compound  space group  system  theory  mean outward relaxation of the nearest neighbours around the defect [Å]  maximum host-atom displacement [Å]
Mn3ZnC2  P63/mmc  neutral vacancy on the Mn sublattice (VMn) (3-fold site), periodic cell with 48 atoms  PBEsol  -0.010  0.103
MgY3Rh8  Cm  neutral Rh on the Y site (RhY) (next to 3 Mg, 12 Rh and 1 Y), periodic cell with 36 atoms  r²SCAN  -0.102  0.356
Hf3TiC4  Pmmm  neutral Hf vacancy (site 2 of 2), 32-atom cell  r²SCAN  0.079  0.101
Mg6ZnAl  C2/m  neutral Mg on the Al site (MgAl), periodic cell with 32 atoms  r²SCAN  0.033  0.053
In2Ga4As5Sb  Pm  neutral Ga-on-As antisite (site 3 of 5), 48-atom cell  r²SCAN  -0.043  0.153
Au2InSn3  P-6m2  neutral vacancy on the Au sublattice (VAu) (next to 2 Au and 6 Sn), periodic cell with 36 atoms  r²SCAN  -0.092  0.564
Sb3AsTe3  C2/m  neutral vacancy on the Te sublattice (VTe) (site 1 of 3), periodic cell with 42 atoms  rVV10  -0.159  0.691
Mo9NiSi6  C2  neutral Si vacancy (next to 8 Mo and 2 Si), 32-atom cell  r²SCAN  -0.035  0.095